DFT results

Within HSE, a Ni-on-Co substitution (NiCo) in Sn₇Co₂La₃ (P2/m) (sublattice concentration 1/4) is found to have a substitution energy of -1.2 eV.

a (110)-oriented half-Heusler BiPdYb surface (4.7 Å thick) was studied in r²SCAN, where its work function equals 3.6 eV.

Neutral B on the Sb site (BSb) in B₄PAs₂Sb (R3m) (relative to the pure elements, supercell of 32 atoms) was studied in r²SCAN, where its defect formation energy equals 1.0 eV.

An Al-on-Nb substitution (AlNb) in L12 Ru₃Nb (sublattice concentration 1/8) was studied in HSE, where its substitution energy equals 0.7 eV.

a (100)-oriented Y₂BaO₂ surface (I4/mmm) (7.9 Å thick) was studied in r2SCAN+rVV10, where its work function equals 2.4 eV.

Within PET-OMat-S (machine-learned potential), MgZn4Se5 (I-4) is found to have an elastic constant C44 of 33.72 GPa, a Poisson's ratio (Hill average) of 0.300, a longitudinal speed of sound in a polycrystal of 4.311 km/s, a transverse speed of sound in a polycrystal of 2.305 km/s and an elastic Debye temperature of 264.8 K.

Within SCAN+rVV10, Ag2ZnGeSe3Te (Amm2) (remark: doubtful: it includes the strain energy of another functional's geometry) is found to have an energy of formation of -0.2 eV per atom.

Within r²SCAN, a (110)-oriented HfLa₄As₅ surface (I4) (13.3 Å thick) is found to have a surface energy of 1.0 J/m².

A Ru-on-Co substitution (RuCo) (site 1 of 3) in Co₅La₂B₄ (Fmmm) (sublattice concentration 1/15) was studied in r²SCAN, where its lattice constant a equals 5.164 Å, its lattice constant b equals 9.716 Å, its lattice constant c equals 10.63 Å, its mean distance from the doped site to its 4 nearest neighbours equals 2.165 Å and its change in volume per atom equals 1.365 %.

Within vdW-DF-cx, a Bi-on-Cu substitution (BiCu) in infinite-layer CuSrO₂ (P4/mmm) (sublattice concentration 1/8) (remark: doubtful: the average over energy may be far from the value at the Fermi level itself, and can even change the other way) is found to have a density of states within about 0.4 eV of the Fermi level of 0.170 states/eV per atom.

A neutral missing As atom (VAs) (6-fold site) in ZnSrBaAs₂ (Cmc2₁) (relative to the pure elements, supercell of 30 atoms) was studied in r²SCAN, where its defect formation energy equals 3.3 eV.

A Cs-on-Ba substitution (CsBa) (site 1 of 2) in BTO (C222₁) (sublattice concentration 1/6) was studied in GGA-PBEsol, where its net spin moment of the cell equals 0.947 μB and its largest spin moment on one atom equals 0.301 μB.

CaPtGeSi2 (I4mm) was studied in MACE-MPA-0 (machine-learned potential), where its lowest optical phonon at the zone centre (negative if imaginary) equals 79.02 cm⁻¹.

Within HISS, MoZr₂Ge₂ (P4/mbm) is found to have a density of states within about 0.4 eV of the Fermi level of 0.241 states/eV per atom.

Ir substituting for Ni in BaCo3NiO8 (R-3m) (1 in 4) was studied in vdW-DF-C09, where its net spin moment of the cell equals 4.998 μB and its largest spin moment on one atom equals 0.567 μB.

The (10-10) surface of Ca3RhIn3Ge2 (P-62m) (12.7 Å film) was studied in r2SCAN+D3(BJ), where its surface energy equals 1.1 J/m².

AlV₅ (Cmmm) was studied in r²SCAN, where its energy of formation equals -0.1 eV per atom.

a (11-20)-oriented Zn₃Hg₂Te₅ surface (R3m) (6.6 Å thick) was studied in r²SCAN, where its electron affinity equals 3.8 eV.

Within rMS-RPBEl, a (100)-oriented BaH₂TeO₂F₄ surface (Pmn2₁) (16.4 Å thick) is found to have an electron affinity of 1.6 eV.

A neutral Ga-on-Pd antisite in RuPdGa2 (Fm-3m) (32-atom cell) was studied in HSE12s, where its density of states within about 0.4 eV of the Fermi level equals 0.356 states/eV per atom.

Within r²SCAN, the (110) surface of YScPd2 (Fm-3m) (9.5 Å film) is found to have a work function of 3.2 eV.

Within r²SCAN, a (10-10)-oriented SnNiLa₃ surface (P6₃/mmc) (12.8 Å thick) is found to have a mean distance to the nearest neighbour of 2.874 Å, a distance between the film's outermost nuclei of 10.98 Å and a shortest distance between two atoms of 2.528 Å.

Within GGA-PBEsol, the (11-20) surface of InAlPSb (P3m1) (10.6 Å film) is found to have an ionization potential of 4.8 eV.

Within r2SCAN+rVV10, CaMn2I6 (P-31m) is found to have a largest spin moment on one atom of 4.647 μB.